First-principles data

[PET-OMat-S (machine-learned potential)] Zr3SiC4 (space group P6_3mc): V/N = 14.3 Å³ per atom
[DFT-PBE] Ti2CuAl (space group Pmmm), (110) surface plane, d_slab = 9.3 Å: mean nearest-neighbour distance = 2.679 Å, slab thickness d between the centres of the outermost atoms = 7.299 Å, shortest nearest-neighbor distance = 2.650 Å